the gas-phase dissociation BFBr → BBr + F was studied in PBE0-D3(BJ)//ωB97X-D3(BJ) (remark: not checked against measurements), where its bond dissociation energy at 0 K equals 5.66 eV. Within r2SCAN-D4//ωB97X-D3(BJ), the gas-phase dissociation Hf(NH2)2(NMe2)2 → Hf(NH2)(NMe2)2 + NH2 (remark: not checked against measurements) is found to have a bond dissociation energy at 0 K of 4.36 eV. Within ωB97M-V//ωB97X-D3(BJ), the gas-phase dissociation SiMe(OMe)3 → SiMe(OMe)2 + OCH3 (remark: not checked against measurements) is found to have a bond dissociation energy at 0 K of 5.28 eV. cleavage of the GaCl₃–C₂H₄ bond in gas-phase GaCl₃(C₂H₄) was studied in B2GP-PLYP-D3(BJ)//ωB97X-D3(BJ) (remark: not checked against measurements), where its bond dissociation energy at 0 K equals 0.48 eV. the gas-phase dissociation AlCl(OSiH3) → AlCl + SiH3O was studied in PBE0-D3(BJ)//ωB97X-D3(BJ) (remark: not checked against measurements), where its bond dissociation energy at 0 K equals 3.65 eV. the gas-phase dissociation Si(NMe2)2(OMe) → Si(NMe2)(OMe) + NMe2 was studied in B2GP-PLYP-D3(BJ)//ωB97X-D3(BJ) (remark: not checked against measurements), where its bond dissociation energy at 0 K equals 1.90 eV. the gas-phase dissociation SnF(dmamp) → SnF + dmamp (dmamp: 1-dimethylamino-2-methyl-2-propoxo) was studied in B2GP-PLYP-D3(BJ)//ωB97X-D3(BJ) (remark: not checked against measurements), where its bond dissociation energy at 0 K equals 4.55 eV. Within PBE0-D3(BJ)//ωB97X-D3(BJ), the gas-phase dissociation GaMe2(NC4H8) → GaMe(NC4H8) + CH3 (ligand: pyrrolidino) (remark: not checked against measurements) is found to have a bond dissociation energy at 0 K of 3.18 eV. Within B2GP-PLYP-D3(BJ)//ωB97X-D3(BJ), the Cd–O bond in gas-phase CdO (remark: not checked against measurements; the neutral has a lower form) is found to have a bond dissociation energy at 0 K of 0.63 eV. Within CCSD(T)//ωB97X-D3(BJ), the gas-phase dissociation Al(GeH3)Cl2 → Al(GeH3)Cl + Cl (remark: not checked against measurements) is found to have a bond dissociation energy at 0 K of 5.00 eV. Within ωB97M-V//ωB97X-D3(BJ), the gas-phase dissociation HfS2 → HfS + S (remark: not checked against measurements) is found to have a bond dissociation energy at 0 K of 4.44 eV. the TiF₃(PH₃) + F channel of gas-phase TiF₄(PH₃) dissociation was studied in r2SCAN-D4//ωB97X-D3(BJ) (remark: not checked against measurements), where its bond dissociation energy at 0 K equals 5.83 eV. the GaH(PH₃) + H channel of gas-phase GaH₂(PH₃) dissociation was studied in PBE0-D3(BJ)//ωB97X-D3(BJ) (remark: not checked against measurements), where its bond dissociation energy at 0 K equals 1.92 eV. the gas-phase dissociation ZrF4(PMe3) → ZrF3(PMe3) + F was studied in ωB97M-V//ωB97X-D3(BJ) (remark: not checked against measurements), where its bond dissociation energy at 0 K equals 6.69 eV. Within CCSD(T)//ωB97X-D3(BJ), the Re(OH) + O channel of gas-phase ReO(OH) dissociation (remark: not checked against measurements; some of this molecule's thresholds have a large triples correction) is found to have a bond dissociation energy at 0 K of 6.68 eV. the MoCl₃Br + Br channel of gas-phase MoCl₃Br₂ dissociation was studied in PBE0-D3(BJ)//ωB97X-D3(BJ) (remark: not checked against measurements), where its bond dissociation energy at 0 K equals 1.27 eV. the gas-phase dissociation GaCl2(StBu) → GaCl2 + StBu was studied in B2GP-PLYP-D3(BJ)//ωB97X-D3(BJ) (remark: not checked against measurements), where its bond dissociation energy at 0 K equals 3.39 eV. Within r2SCAN-D4//ωB97X-D3(BJ), the WF₃ + S channel of gas-phase WSF₃ dissociation (remark: not checked against measurements; a ground state's spin is unsure) is found to have a bond dissociation energy at 0 K of 5.27 eV. Within PBE0-D3(BJ)//ωB97X-D3(BJ), Se(SH) → Se + SH (gas phase) (remark: not checked against measurements) is found to have a bond dissociation energy at 0 K of 2.83 eV. Ge(OH) → Ge + OH (gas phase) was studied in B2GP-PLYP-D3(BJ)//ωB97X-D3(BJ) (remark: not checked against measurements; an atom's spin-orbit lowering may be too small), where its bond dissociation energy at 0 K equals 4.23 eV. Within B2GP-PLYP-D3(BJ)//ωB97X-D3(BJ), the gas-phase dissociation GeMe3Cl → GeMe2Cl + CH3 (remark: not checked against measurements) is found to have a bond dissociation energy at 0 K of 3.37 eV. Within CCSD(T)//ωB97X-D3(BJ), Te(CF₃) → Te + CF₃ (gas phase) (remark: not checked against measurements) is found to have a bond dissociation energy at 0 K of 2.11 eV. the gas-phase dissociation BCl3(NHMe2) → BCl3 + HNMe2 was studied in r2SCAN-D4//ωB97X-D3(BJ) (remark: not checked against measurements), where its bond dissociation energy at 0 K equals 1.30 eV. Within ωB97M-V//ωB97X-D3(BJ), the gas-phase dissociation SnMe3(OSiH3) → SnMe3 + SiH3O (remark: not checked against measurements) is found to have a bond dissociation energy at 0 K of 4.37 eV. Within ωB97M-V//ωB97X-D3(BJ), the HfCl + H channel of gas-phase HfHCl dissociation (remark: not checked against measurements; spin-contaminated) is found to have a bond dissociation energy at 0 K of 2.88 eV. the ZrH₂ + H channel of gas-phase ZrH₃ dissociation was studied in CCSD(T)//ωB97X-D3(BJ) (remark: not checked against measurements), where its bond dissociation energy at 0 K equals 3.15 eV. the Al(SiH₃) + Cl channel of gas-phase Al(SiH₃)Cl dissociation was studied in CCSD(T)//ωB97X-D3(BJ) (remark: not checked against measurements), where its bond dissociation energy at 0 K equals 3.73 eV. the CFI₂ + I channel of gas-phase CFI₃ dissociation was studied in r2SCAN-D4//ωB97X-D3(BJ) (remark: not checked against measurements), where its bond dissociation energy at 0 K equals 1.62 eV. Within B2GP-PLYP-D3(BJ)//ωB97X-D3(BJ), the gas-phase dissociation SnMe3Ph → SnMe2Ph + CH3 (remark: not checked against measurements) is found to have a bond dissociation energy at 0 K of 2.90 eV. the MoCl₂ + Br channel of gas-phase MoCl₂Br dissociation was studied in ωB97M-V//ωB97X-D3(BJ) (remark: not checked against measurements), where its bond dissociation energy at 0 K equals 3.23 eV. Within PBE0-D3(BJ)//ωB97X-D3(BJ), the gas-phase dissociation RuMe(CO)2 → RuMe(CO) + CO (remark: not checked against measurements) is found to have a bond dissociation energy at 0 K of 1.81 eV. the gas-phase dissociation Zn(iPr)2 → Zn(iPr) + iPr was studied in r2SCAN-D4//ωB97X-D3(BJ) (remark: not checked against measurements), where its bond dissociation energy at 0 K equals 2.25 eV.